r2SCAN+rVV10 gives the reaction Zr(NH2)2* + 2 F* → Zr vacancy + ZrF2(NH2)2(g) at a top Zr atom (originally bonded to 6 F) on (100) crystal plane of beta-phase ZrF<sub>4</sub>, as a surface (surface area of 1.54 nm² per cell) (remark: not checked against measurements; a state may be metastable) a desorption energy of the etch product of 4.17 eV.
rev-vdW-DF2//r2SCAN+rVV10 predicts that the reaction Hf(NH3)* + 4 F* → Hf vacancy + HfF4(NH3)(g) at a top Hf atom (originally bonded to 6 F) on HfF<sub>4</sub> in the amorphous phase (surface area of 1.39 nm² per cell) (remark: not checked against measurements; one site of one small amorphous model) has a desorption energy of the etch product of 2.78 eV.
rev-vdW-DF2//r2SCAN+rVV10 predicts that the reaction La(py)2* + 3 Cl* → La vacancy + LaCl3(py)2(g) (py = pyridine) at a top La atom (originally bonded to 8 Cl) on LaCl<sub>3</sub>(10-10) (surface area of 1.96 nm² per cell) (remark: not checked against measurements; a state may be metastable) has a desorption energy of the etch product of 3.78 eV.
rev-vdW-DF2//r2SCAN+rVV10 gives the reaction AlCl3(PMe3)* + 3 H* (on O) → Al vacancy holding 3 H + AlCl3(PMe3)(g) at a top Al atom (originally bonded to 3 O) on bare α-Al2O3(0001) (1.37 nm² cell) (remark: not checked against measurements; a state may be metastable) a desorption energy of the etch product of 2.63 eV.
ωB97M-V//r2SCAN+rVV10 predicts that the reaction Mg(PEt3)2* + 2 Cl* → Mg vacancy + MgCl2(PEt3)2(g) at a top Mg atom (originally bonded to 5 Cl) on MgCl<sub>2</sub>(10-14) (surface area of 1.56 nm² per cell) (remark: not checked against measurements; a state may be metastable) has a desorption energy of the etch product of 2.59 eV.
r2SCAN+rVV10 predicts that the reaction Hf(NH3)2* + 4 F* → Hf vacancy + HfF4(NH3)2(g) at a top Hf atom (originally bonded to already come out onto the surface, 6.3 Å from its site, and has 6 F) on surface-fluorinated monoclinic HfO<sub>2</sub>(-111) (F coverage: 18.3 atoms/nm²) (rebuilt surface, 1.31 nm² simulation cell) (remark: not checked against measurements; the surface has many rebuilt forms, and lower ones may exist; the surface is metastable, as it has a lower form) has a desorption energy of the etch product of 4.00 eV.
RPBE//r2SCAN+rVV10 predicts that the reaction Cu(CH3COO)2* → Cu(CH3COO)2(g) at the added Cu atom (originally bonded to 3 Cu) on Cu(111) with an adatom (surface area of 1.37 nm² per cell) (remark: not checked against measurements) has a desorption energy of the etch product of 0.57 eV.
r2SCAN+rVV10 predicts that the reaction Cu(hfac)* + H* (on O) → Cu vacancy holding 1 H + Cu(hfac)(g) at a top Cu atom (originally bonded to 1 O) on bare Cu2O(111) (1.24 nm² cell) (remark: not checked against measurements; its electronic state is in doubt) has a desorption energy of the etch product of 3.24 eV.
HSE06-D3(BJ)//r2SCAN+rVV10 gives the reaction Mn(acac)2* + 2 H* (on O) → Mn vacancy holding 2 H + Mn(acac)2(g) at a top Mn atom (originally bonded to 5 O) on clean (100) surface of MnO (surface area of 1.35 nm² per cell) (remark: not checked against measurements; a state may be metastable; a structure isn't fully relaxed) a desorption energy of the etch product of 3.20 eV.
ωB97M-V//r2SCAN+rVV10 gives the reaction Zn(CH3)2* → Zn vacancy + Zn(CH3)2(g) at a top Zn atom (originally bonded to 4 F and 1 O) on fluorinated ZnO(10-10) in the wurtzite structure, 11.9×10¹⁴ F/cm² (surface area of 1.34 nm² per cell) (remark: not checked against measurements; a state may be metastable; the surface is metastable, as it has a lower form) a desorption energy of the etch product of 1.04 eV.
RPBE//r2SCAN+rVV10 gives the reaction Al(NMe2)* + 2 F* → Al vacancy + AlF2(NMe2)(g) at a top Al atom (originally bonded to 5 F) on amorphous AlF3 (1.39 nm² cell) (remark: not checked against measurements; one site of one small amorphous model) a desorption energy of the etch product of 1.79 eV.
HSE06-D3(BJ)//r2SCAN+rVV10 gives the reaction Hf(NH2)4* → Hf vacancy + Hf(NH2)4(g) at a top Hf atom (originally bonded to already come out onto the surface, 6.3 Å from its site, and has 6 F) on fluorinated monoclinic HfO2(-111), with 18.3 F per nm² (in a rebuilt form of the surface, 1.31 nm² cell) (remark: not checked against measurements; the surface has many rebuilt forms, and lower ones may exist; the surface is metastable, as it has a lower form) a desorption energy of the etch product of 4.44 eV.